First-principles data

| formula | space group | case | theory | remark | result |
|---|---|---|---|---|---|
| SiH2Cl2* → SiH2Cl* + Cl* elementary reaction on Si-terminated PtSi ((011) facet, axes b < a < c) with an Si precoverage of 15.8 per nm² | - | in-plane cell area 1.58 nm² | optB88-vdW//rev-vdW-DF2 | the same calculation in rev-vdW-DF2 missed its lab check on clean surfaces' barriers; the search may have missed a lower arrangement of the layer | activation barrier relative to the adsorbed reactant 0.56 eV; transition-state energy relative to the gas-phase reactant 0.05 eV |
| (110)-stacked superlattice of perovskite-structured BaTiO3 and BaZrO3 | - | 2 and 2 cation planes in turn, stress-free, space group Pma2, pseudocubic axes a ≤ b | r2SCAN+rVV10 | not checked against measurements; the cell is polar, so this may be a frozen ferroelectric's response | polarization estimated from nominal ionic charges 14.9 μC cm⁻² |
| a-HfO2/a-InGaZnO4 stack | - | O atom (bonded to 1 H at 1.00 Å and 2 Ga at 1.89 to 1.95 Å; bonded to the added H; 3.3 Å into the amorphous InGaZnO4 from the interface) at interstitial H (charge +1; 4.0 Å into the amorphous InGaZnO4 from the interface) in a stack | r2SCAN ΔSCF on HSE06 geometries | atoms' shifts narrowly missed their lab check; one small model of the interface | E_B − ⟨E_B⟩ for O 1s (average taken inside the amorphous InGaZnO4 without the defect) 1.49 eV |
| α-cristobalite SiO2(101) with 4.9 single silanols per nm² | - | band of the bend of CH bonded to two C and Hf (mixed with the C-C stretch of CH bonded to two C and Hf; the 3rd highest in wavenumber of 6 such; 2 modes per cell) at the reacting site before the step O-Hf(C5H5)(NMe2)(OH)* + H2O → O-Hf(C5H5)(OH)2* + HNMe2 (earlier: HfCp(NMe2)3 binds at O-H and loses NMe2 as HNMe2, then H2O replaces the grafted group's NMe2 with OH, releasing HNMe2), 1.6 nm² cell | r2SCAN+rVV10 | - | contribution of the assigned motion to the band 77 % |
| a-GaZnO (Ga:Zn = 2:1) | - | Ga atom (bonded to 4 O; 3.57 Å from the defect) at an O vacancy (charge 0; the missing O was bonded to 3 Ga; nearest metals Ga at 1.6 Å, Ga at 1.7 Å, Zn at 3.4 Å, Zn at 3.4 Å and Ga at 3.5 Å) | LAK on r2SCAN geometries | such values missed their lab check; a learned potential made the glass; includes a lasting rearrangement of the glass | NQCC C_Q for Ga-71 -23.9 MHz |
| uncovered (110) face of molybdenum | - | N atom (bonded to 2 C and Si, and to Mo of the surface) of intact adsorbed SiH3(NMe2), θ = 0.89 nm⁻² | RPBE ΔSCF on r2SCAN+rVV10 geometries | not checked against measurements; at best metastable, as a reacted form is lower | core-level N 1s binding-energy shift (relative to N bonded to 2 C and Si in gaseous SiH3(NMe2), after adding the adsorbate-free surface's work function) -0.98 eV |
| Ti | P6_3/mmc | migration of the Ar interstitial, fast-diffusion direction, parallel to the (001) plane | PBEsol + harmonic transition-state theory on rescaled r2SCAN geometries and vibrations | not checked against measurements; most of the impurity would be trapped at vacancies, so a measured diffusivity would be lower | log10 diffusivity (m²/s, T = 100 °C) -17.1; log10 diffusivity (m²/s, T = 400 °C) -12.0; log10 diffusivity (m²/s, T = 800 °C) -9.6; activation energy for diffusion from the Arrhenius slope at 400 °C 0.85 eV; log₁₀ of the diffusivity prefactor in m²/s at 400 °C -5.6 |
| Rh(CH2CHCH2)(CO)2 on CO/Rh(111) at a precoverage of 7.9 CO/nm² | - | in-plane cell area 1.01 nm² | rev-vdW-DF2 | - | shortest adsorbate-surface Rh-Rh bond length 2.71 angstrom; nearest surface Rh distance from adsorbate C 1.97 angstrom; max. Rh-C bond length (adsorbate) 2.25 angstrom; length of the C–C bond in the adsorbed state 1.41 angstrom; max. C-O bond length (adsorbate) 1.18 angstrom |
| Pd2Si | P-62m | Au migration by the vacancy mechanism, on Pd's site, paired with a vacancy of Pd | PBEsol on r2SCAN geometries | the same calculation in r2SCAN missed its lab check | extrinsic diffusion activation energy (fixed vacancy concentration) 1.08 eV |
| clean Cu2O(111) | - | Si atom (in C3H7Cl2Si; bonded to C and 2 Cl, and to O of the surface) of reacted Si(nPr)Cl3 (split into C3H7Cl2Si (on Cu and O) and Cl (on Cu)), θ = 0.81 nm⁻² | HSE06 ΔSCF on r2SCAN+rVV10 geometries | its lab check passed, but had no case like this; another termination may be more stable; the surface is metastable, as it has a lower form; includes a rearrangement of the slab; other products may be lower; less sure, as electrons probably drifted into a level that the hole pulls down | E_B(Si 2p3/2) (adsorbate-free surface E_vac = 0, calibrated to one experimental line) 108.01 eV |
| a-HfO2 with F coverage of 6.7 nm⁻² | - | surface O atom (bonded to Hf, and to Mo of the adsorbate; 2.5 Å below the adsorbate-free surface's top heavy atom) beside intact adsorbed MoF6, θ = 0.84 nm⁻² | PBEsol ΔSCF on r2SCAN+rVV10 geometries | its lab check passed, but had no case like this; one small patch, and a learned potential made the glass; the surface is metastable, as it has a lower form; a bond of the surface opens; less sure, as electrons probably drifted into a level that the hole pulls down | E_B(O 1s) (adsorbate-free surface E_vac = 0, calibrated to one experimental line) 537.04 eV; ΔBE(O 1s) vs. the substrate peak 1.26 eV |
| amorphous In-Ga-Zn oxide (In:Ga:Zn = 1:1:2) | - | Zn atom (neighbours O at 1.88, 1.93 and 2.10 Å; H at 1.80 Å; nearest metal In at 2.75 Å; 1.8 Å from the defect) at an O vacancy holding one H (charge 0; as H on metal; the missing O was bonded to 3 In and 1 Zn; nearest metals Zn at 1.9 Å, In at 2.0 Å, In at 2.3 Å, In at 2.6 Å and Zn at 3.7 Å) | HSE06 on r2SCAN geometries | not checked against measurements; a learned potential made the glass; it may ionize in a larger cell; the isotropic part lacks core polarization; this form is never the stable one in HSE06 | A_iso(⁶⁷Zn) 43.7 MHz; principal ⁶⁷Zn hyperfine coupling constant of smallest magnitude 38.8 MHz; intermediate-magnitude principal value of the ⁶⁷Zn hyperfine tensor 42.9 MHz; principal ⁶⁷Zn HFCC (largest in magnitude) 49.5 MHz |
| Ta solute atom in the Σ9 (114)/[1-10] symmetric tilt GB of face-centred cubic Ir | - | one segregated atom for every 1.25 nm² of boundary | DFT-r2SCAN | only its sign was checked against measurements; the parted cell's thin grains changed as it relaxed | Rice-Wang change in work of separation per solute atom, solute at its most stable site on either fracture surface (negative if embrittling) 0.08 eV; areal change in separation energy caused by the solute, for the most favorable site on either fracture surface 0.01 J/m^2 |
| a-InZnO (In:Zn = 1:5) | - | In atom (bonded to 6 O at 2.06 to 2.31 Å), quenched, defect-free, sample ID 3 | LAK on r2SCAN geometries | such values missed their lab check, which had only other elements; a learned potential made the glass | ¹¹⁵In nuclear quadrupole coupling constant (C_Q) -256 MHz |
| Ga-La codoped zincblende AlN with 8.33% and 8.33% of the cations replaced, respectively | - | fully relaxed Al40Ga4La4N48 supercell, one special quasi-random structure | HSE06 on r2SCAN+rVV10 geometries | not checked against measurements | ΔE_VBM with respect to the wurtzite phase (aligned at anion sites) -0.34 eV; lowest unoccupied level relative to that of the wurtzite phase, aligned at the anions -0.22 eV |
| a-In–Ga–Zn–O with cation ratio In:Ga:Zn = 3:1:1 | - | O atom (bonded to 3 In and 1 Zn at 1.96 to 2.36 Å), quenched, defect-free, sample ID 5 | r2SCAN with semicore states | such values missed their lab check; a learned potential made the glass | ¹⁷O quadrupolar coupling constant C_Q -2.21 MHz |
| a-GaZnO (Ga:Zn = 5:1) | - | O atom (bonded to 3 Ga; 3.18 Å from the defect) at an O vacancy (charge 0; the missing O was bonded to 2 Ga and 1 Zn; nearest metals Ga at 1.6 Å, Ga at 1.7 Å, Zn at 2.6 Å, Ga at 3.0 Å and Ga at 3.3 Å) | LAK on r2SCAN geometries | such values missed their lab check; a learned potential made the glass | ¹⁷O quadrupolar coupling constant C_Q 4.00 MHz |
| rutile SnO2 | P42/mnm | Ga on Sn's site next to Ga on Sn's site, charge -1, spin 1/2, about Cs symmetry, nucleus: Ga with 6 O at 1.94 to 2.17 Å, part of the defect, 2.17 Å from the atom with the most spin | DD-PBE0 on HSE06 geometries | the isotropic part lacks core polarization | A_iso(⁶⁹Ga) -35.4 MHz; b(⁶⁹Ga) (axial hf term, A∥ = a + 2b) -0.58 MHz |
| clean Nb(110) surface after uptake of 9.8 H atoms/nm² | - | removal of one surface atom as Nb(g), surface area of 0.92 nm² per cell | RPBE//r2SCAN+rVV10 | not checked against measurements; an upper bound | ΔE_removal at the most favorable site found, with any ligands drawn from the surface 7.93 eV |
| RuTi | Pm-3m | Ta dissolved, chemical-potential range limited by precipitation of the pure elements or by vacancies forming spontaneously, without other compounds as competing phases | optB86b-vdW on r2SCAN geometries | the same calculation in r2SCAN missed its lab check; this route is in doubt | equilibrium E_a for Ru-vacancy-assisted diffusion from the ground-state site, Ru-rich 9.32 eV; activation energy for Ru-vacancy-mediated diffusion at equilibrium under Ti-rich conditions, referenced to the most stable site 5.23 eV |
| CrO2Cl2 + SiH2Cl2 → CrO(SiH2ClO)Cl3 (addition, gas phase) | - | - | transition-state theory with Eckart tunneling on ωB97M-V//ωB97X-D3(BJ) | not checked against measurements; part of the path wasn't followed, so the barrier may be higher; may be far slower at low pressure | log₁₀ of the rate coefficient in cm³ molecule⁻¹ s⁻¹ at 100 °C in the high-pressure limit -33.2; log₁₀ of the rate coefficient in cm³ molecule⁻¹ s⁻¹ at 200 °C in the high-pressure limit -29.3; log₁₀ of the rate coefficient in cm³ molecule⁻¹ s⁻¹ at 300 °C in the high-pressure limit -26.8; log₁₀ of the rate coefficient in cm³ molecule⁻¹ s⁻¹ at 400 °C in the high-pressure limit -25.0 |
| gaseous Co(EtCp)(OH)⁺ | - | singlet, cation of: (ethylcyclopentadienyl)(hydroxo)cobalt | r2SCAN-D4//ωB97X-D3(BJ) | a ground state's spin is unsure | electronic spin-state splitting (quintet minus singlet) 0.67 eV |
| Ni on the Al site at the (112)[1-10] symmetric tilt grain boundary in θ-CuAl2 | - | one segregated atom for every 0.83 nm² of boundary | RPBE | not checked against measurements; the fracture surfaces are metastable | Rice-Wang change in work of separation per solute atom, solute at its most stable site on either fracture surface (negative if embrittling) -0.22 eV |
| AlH(N(CH3)2)2 on the Al-terminated Ni2Al3(10-11) surface | - | - | optB88-vdW//rev-vdW-DF2 | the same calculation in rev-vdW-DF2 missed its lab check | surface binding energy of the adsorbate, E_b (negative if bound) -3.31 eV; formation energy relative to Al(s), CH4(g), NH3(g) and H2(g) 0.07 eV |
| beta-Si3N4 | - | V_N–H_i complex, N site type: 3 × Si at mean 1.74 Å, spin polarization 0 μB at q = -2 and 1 μB at q = -3 | HISS | such values missed their lab check | relaxation energy in charge state -2, from the equilibrium geometry of charge state -3 1.21 eV; S (q = -2, from the q = -3 geometry) 21; ħω_eff, charge state q = -2, along the -2/-3 configuration coordinate 51 meV; relaxation energy in charge state -3, from the equilibrium geometry of charge state -2 1.05 eV; S (q = -3, from the q = -2 geometry) 19; ħω_eff, charge state q = -3, along the -2/-3 configuration coordinate 48 meV |
| bulk crystalline Sc2O3 | Ia-3 | etch reaction 1/2 Sc2O3(s) + 3 CH3OH(g) → Sc(OCH3)3(g) + 1.5 H2O(g) | rev-vdW-DF2//r2SCAN+rVV10 | only r2SCAN+rVV10 has a lab check's verdict | total reaction energy per atom removed 2.41 eV |
| diamond cubic Si | - | B_Si–C_i complex, spin-polarized, total moment 0 μB at charge state +1 and 1 μB at charge state 0 | DD-r2SCAN | one vibration describes it poorly; the carrier changes its orbital on the way; from an extrapolated curve; such barriers missed their lab check, and real ones can be far lower | classical barrier for electron capture at charge state +1 (configuration-coordinate diagram) 0.39 eV |
| F-terminated m-ZrO2(-111) (18.0 F nm⁻²) | - | ligand transfer F* + NbCl5 → Cl* + NbFCl4, which hands Cl to a top Zr atom (originally bonded to 5 F and 3 O), surface area of 1.33 nm² per cell | RPBE//r2SCAN+rVV10 | not checked against measurements; the starting site has a lower form; the surface is metastable, as it has a lower form | ΔE_ads before reaction (negative if bound) 0.47 eV; energy of the adsorbed product state with respect to the separated reactants 1.23 eV; energy of reaction from isolated reactants to desorbed products, with the surface in its most stable structure found 0.29 eV |
| H2F3⁻ pathway for Si–N cleavage of the SiO_xN_y model cluster Si(OSiH3)3-NHSiH3 in water | - | 1 M etchant, 3 more waters treated explicitly, associative channel | ωB97M-V/SMD//B3LYP-D4 | this method missed its lab check | electronic energy ΔE of the prereaction complex referenced to the free reactants -42.1 kJ mol⁻¹; relative electronic energy of TS1 (Si–F formation and 2 H transfers, separated reactants taken as zero) -27.7 kJ mol⁻¹; ΔE_el (separated reactants → INT1 adduct) -50.0 kJ mol⁻¹; E_el(TS2, H transfer) − E_el(separated reactants) -34.7 kJ mol⁻¹; relative electronic energy of the second intermediate (adduct, separated reactants set to zero) -85.1 kJ mol⁻¹; third-step (Si–N bond scission) transition-state electronic energy relative to the reactants at infinite separation -57.2 kJ mol⁻¹ |
| α-Al2O3 | R-3c | Mg on Al's site next to Zr on Al's site, in its lowest form at each charge | HSEsol | the supercell may bias an open shell's anisotropy; not checked against measurements | lowest principal value of the defect elastic dipole, q = +1, Fermi energy at the valence-band maximum (expansion positive) 22.6 eV; intermediate principal double-force moment of the defect (elastic dipole, positive = expansive), charge +1, Fermi level at the top of the valence band 24.7 eV; largest principal value of the elastic dipole tensor in charge state +1 with the Fermi level at the VBM (positive for lattice expansion) 27.0 eV |
| SrRuO3/t-PbTiO3 (P4mm)/SrRuO3 (001) junction with RuO2-terminated electrodes at zero bias (short circuit) | - | 17 cation monolayers, PbO terminal planes, cubic perovskite SrRuO3 electrodes strained in-plane to the film, atomically sharp single-domain model, top-interface terminal cations all replaced by La, polarization directed away from the top interface | HSE06 band edges on the r2SCAN+rVV10 line-up | this method missed its lab check; sensitive to spin; carriers spilled into the film in r2SCAN+rVV10, so barriers and fields reflect a pinned band edge, not the interface | electron barrier height for polarization directed away from the interface 1.26 eV; Schottky barrier for electrons Φ_Bn (P toward the contact) 0.40 eV; Schottky barrier for holes Φ_Bp (P away from the contact) 1.65 eV; hole Schottky barrier height with polarization pointing toward the interface 2.51 eV |
| the gas-phase ligand exchange ReF6 + SiH(CH3)3 → ReHF5 + SiF(CH3)3 | - | - | transition-state theory with Eckart tunneling on ωB97M-V//ωB97X-D3(BJ) | not checked against measurements; part of the path wasn't followed, so the barrier may be higher; strong spin-orbit coupling is left out | log₁₀ of the rate coefficient in cm³ molecule⁻¹ s⁻¹ at 100 °C in the high-pressure limit -20.0; log₁₀ of the rate coefficient in cm³ molecule⁻¹ s⁻¹ at 200 °C in the high-pressure limit -18.9; log₁₀ of the rate coefficient in cm³ molecule⁻¹ s⁻¹ at 300 °C in the high-pressure limit -18.1; log₁₀ of the rate coefficient in cm³ molecule⁻¹ s⁻¹ at 400 °C in the high-pressure limit -17.6 |